With r2SCAN, we obtain for Sr5Mg19Si12 in P-62m a Sr 4d partial density of states at the Fermi level per eV per Sr atom of 0.054 and a Si 3p partial density of states at the Fermi level per eV per Si atom of 0.11.
Calculations on SrGa<sub>2</sub>O<sub>4</sub> in P2<sub>1</sub>, #4 with r2SCAN yield a linear pressure coefficient of E<sub>g</sub> of 31.4 meV/GPa, a calculated derivative of the band gap with respect to ln V of -2.24 eV, a calculated derivative of the smallest direct gap with respect to ln V of -2.24 eV and a K of 71.2 GPa.
With r2SCAN, we obtain for Mg<sub>5</sub>Au<sub>6</sub>Sn in Cmmm, #65 an atomic volume of 18.1 Å3/atom.
With r2SCAN, we obtain for SrNi<sub>4</sub>Ge<sub>2</sub> in I4/mcm, #140 a wavelength of the reflectance dip of 400 nm and a dip reflectance of 34 %.
Calculations on LaMg<sub>3</sub>Sn<sub>2</sub> in C2/m, #12 with r2SCAN yield a L* (CIELAB colour) of 79, a CIE a* of -1, a b* of -4 and a CIELAB chroma C* of 4.
Calculations on ordered Mg<sub>0.5</sub>Zn<sub>0.5</sub>Pt in P4/mmm, #123 with r2SCAN yield a reflectance at a wavelength of 450 nm of 53 %, a reflectance at a wavelength of 550 nm of 59 %, a reflectance at a wavelength of 633 nm of 61 % and a reflectance at a wavelength of 650 nm of 62 %.
With r2SCAN, we obtain for YCo<sub>4</sub>Zn in F-43m, #216 a mean Bader charge on yttrium atoms of 1.55 e, a mean Bader charge on cobalt atoms of -0.40 e and a mean Bader charge on zinc atoms of 0.03 e.
With r2SCAN, we obtain for Mg2CuIn in Amm2 a Drude plasma frequency of 6.75 eV, an rms Fermi velocity ⟨v_F²⟩^(1/2) of 10.6 ×10⁵ m/s, a product of resistivity and mean free path of 12.1 ×10⁻¹⁶ Ω m², a min. plasma freq. of 5.75 eV, a plasma frequency along the direction where it is highest of 7.39 eV and an electrical resistivity times electron mean free path (ρ·λ) for transport along the best axis of 10.4 ×10⁻¹⁶ Ω m².
Calculations on PrRhZn in Pnma, #62 with r2SCAN yield an elastic stiffness constant C<sub>11</sub> of 117 GPa, an elastic stiffness constant C<sub>12</sub> of 88.7 GPa, an elastic stiffness constant C<sub>13</sub> of 70.8 GPa, an elastic stiffness constant C<sub>22</sub> of 133 GPa, an elastic stiffness constant C<sub>23</sub> of 80.8 GPa and an elastic stiffness constant C<sub>33</sub> of 131 GPa.
With r2SCAN, we obtain for Ba<sub>12</sub>IrAu<sub>6</sub> in R-3, #148 an average Bader volume per Ba atom of 37.5 Å3, an average Bader volume per Ir atom of 45.5 Å3 and an average Bader volume per Au atom of 53.6 Å3.
With r2SCAN, we obtain for RhCu<sub>5</sub>Al<sub>6</sub> in Cmmm, #65 an imaginary part of the dielectric constant due to interband transitions at 0.5 eV of 72, an imaginary part of the dielectric constant due to interband transitions at 0.75 eV of 48, an imaginary part of the dielectric constant due to interband transitions at 1 eV of 34, an imaginary part of the dielectric constant due to interband transitions at 1.25 eV of 28, an imaginary part of the dielectric constant due to interband transitions at 1.5 eV of 31 and an imaginary part of the dielectric constant due to interband transitions at 2 eV of 29.
With r2SCAN, we obtain for SrPd2 in P63/mmc an enthalpy of formation of -0.63 eV per atom.
Calculations on Pd<sub>6</sub>Ag<sub>5</sub>Bi in Immm, #71 with r2SCAN yield an enthalpy of formation of -0.13 eV per atom.
Calculations on Li3CmTe3 in R-3 with r²SCAN+rVV10 yield a V<sub>zz</sub>(Li) of -0.019 ×10²¹ V/m², a η<sub>Q</sub>(Li) of 0.44, a magnitude of C<sub>Q</sub>(Li) of 0.018 MHz, a frequency of the uppermost Li NQR line of 0.009 MHz, a V<sub>zz</sub>(Te) of -4.02 ×10²¹ V/m² and a η<sub>Q</sub>(Te) of 0.81.
Calculations on Li<sub>2</sub>AgBr<sub>2</sub>Cl in Cmc2<sub>1</sub>, #36 with r²SCAN+rVV10 yield a splitting of the top two valence bands of 0.00 eV.
Calculations on TiRhIr in P6<sub>3</sub>/mmc, #194 with r2SCAN yield an electronic density of states N(E<sub>F</sub>) with SO coupling of 0.46 per eV per atom and a cohesive energy with SOC of 6.21 eV per atom.